Simulation summary

When Ba$_4$N$_2$HI (space group R-3m) is calculated with optB88-vdW, the E$_{form}$ is -1.05 eV/atom.